- monoclinic Cu8Al2Si (C2/m): r²SCAN product of resistivity and electron mean free path along the least favourable axis 10.7 ×10⁻¹⁶ Ω m²
- monoclinic La2Mg3Ni2Ga (Cm): r²SCAN C44 54.7 GPa, C55 36.6 GPa, C66 24.1 GPa, C15 -2.5 GPa, C25 3.1 GPa, C35 -2.0 GPa